{"compound": "pristine (-111) facet of m-ZrO2", "system": "surface Zr atom (bonded to 6 O, and to N of the adsorbate; 0.8 Å below the adsorbate-free surface's top heavy atom) beside reacted Ta(NtBu)(NEt2)3 (split into C12H29N3Ta (on O and Zr) and C4H10N (on Zr)), adsorbed at a surface density of 0.56 × 10¹⁴ per cm²", "method": "PBEsol ΔSCF on r2SCAN+rVV10 geometries", "remark": "its lab check passed, but had no case like this; its calibration, in a metal, may not carry over; other products may be lower; less sure for a transition metal in a compound", "core-level Zr 3d5/2 binding energy (from the vacuum level of the adsorbate-free surface, calibrated to one measured line) [eV]": 186.54}